r2SCAN with HSE06 band edges predicts that an YZn/c-BN(110) Schottky contact (remark: this method failed its lab check) has an n-type Schottky barrier of 2.86 eV and a p-type Schottky barrier of 2.92 eV. r2SCAN+rVV10 with HSE06 band edges gives YSi2(10-10) [P6/mmm] deposited on MgB7(010) [Imma] (remark: this method failed a lab check: a barrier's change between two metals on one substrate) an n-type Schottky barrier of 1.07 eV and a p-type Schottky barrier of 1.08 eV. r2SCAN+rVV10 with HSE06 band edges predicts that TbTe(100) [Fm-3m] deposited on GaAs(110) [F-43m] (remark: this method failed a lab check: a barrier's change between two metals on one substrate; 4f levels left out) has an n-type Schottky barrier of 0.46 eV and a p-type Schottky barrier of 0.85 eV. r2SCAN+rVV10 with HSE06 band edges predicts that P63/mmc Cd(0001) on Ia-3 Gd2O3(110) (remark: this method failed a lab check: a barrier's change between two metals on one substrate; 4f levels left out) has an n-type Schottky barrier of 2.05 eV and a p-type Schottky barrier of 3.35 eV. r2SCAN with HSE06 band edges gives a TiCr2/Ge(110) Schottky contact (remark: this method failed its lab check) an n-type Schottky barrier of 0.48 eV and a p-type Schottky barrier of 0.18 eV. r2SCAN with HSE06 band edges predicts that a SnP3/SiGe(110) Schottky contact (remark: this method failed its lab check) has an n-type Schottky barrier of 0.55 eV and a p-type Schottky barrier of 0.49 eV. DFT (r2SCAN) gives B in place of Ge at the interface of Y3Ge5(0001) on Ge(111) (1.2×10¹⁴ per cm²) (remark: the Fermi level reaches a band edge; an idealized interface; this method failed its lab check) an n-type Schottky barrier height of 0.30 eV and a p-type Schottky barrier height of 0.06 eV. r2SCAN with hybrid band edges gives a-Al0.8Si0.2O0.36N0.83 on an InAlAs2 substrate (remark: a learned potential made the glass; this method failed its lab check) an electron barrier height of 1.475 eV and a hole barrier height of 1.726 eV. r2SCAN with HSE06 band edges gives an α-FeSi2/Si(001) Schottky contact, with segregated Mg (remark: this method failed its lab check) an n-type Schottky barrier of 0.58 eV and a p-type Schottky barrier of 0.54 eV. r2SCAN with HSE06 band edges predicts that a Ta2Co/AlGaAs2(001) Schottky contact (remark: this method failed its lab check) has an n-type Schottky barrier of 1.00 eV and a p-type Schottky barrier of 0.74 eV. r2SCAN+rVV10 with HSE06 band edges predicts that bixbyite-type In2O3(110) covered by Hf(0001) (remark: the interface didn't stay intact) has an n-type Schottky barrier of -0.71 eV. r2SCAN+rVV10 with HSE06 band edges predicts that P63/mmc Cr2AlC(0001) on I4/mmm Ca4Bi2O(001) (remark: this method failed a lab check: a barrier's change between two metals on one substrate) has an n-type Schottky barrier of -0.06 eV and a p-type Schottky barrier of 0.98 eV.